Crystal; Symmetry; System; Functional; W_ad on MgO(001) (DFT-PBEsol) [J/m2]
TmRhSi3; I4mm; partner: MgO(001); DFT (PBEsol); 0.94